Computed values

compound & method & remark & work of separation [J/m²] \\
\hline
Ni$_{3}$P(110) (I-4)/Ge(100) (Fd-3m) junction & r2SCAN+rVV10 & this method failed a lab check: work of separation & 2.15 \\